Computed values

We ran HSE06 ΔSCF on r2SCAN+rVV10 geometries on a surface P atom (bonded to 3 In, and to Al of the adsorbate; 0.1 Å below the adsorbate-free surface's top heavy atom; one of 2 alike) beside the adsorbed product of the step AlMe3 → AlMe2* + Me* on bare InP(110) (coverage 0.68 per nm²) (remark: its lab check passed, but had no case like this; the product may have lower forms) and found that its core-level P 2p3/2 binding energy (from the vacuum level of the adsorbate-free surface, calibrated to one measured line) is 133.31 eV and its core-level P 2p3/2 binding-energy shift (relative to the substrate's own line) is -0.03 eV.
We ran HSE06 ΔSCF on r2SCAN+rVV10 geometries on a P atom (bonded to 3 H, and to Zn of the surface) of intact adsorbed PH3 on ZnO(0001) (wurtzite, hydroxylated, 5.6 bridging OH/nm²) (adsorbate coverage of 0.92 per nm²) (remark: its lab check passed, but had no case like this; the slab has an unscreened polarization field; the slab's own field lowers the top's lines by roughly 0.2 eV against the substrate's; a bond of the surface opens) and found that its core-level P 2p3/2 binding energy (from the vacuum level of the adsorbate-free surface, calibrated to one measured line) is 135.34 eV.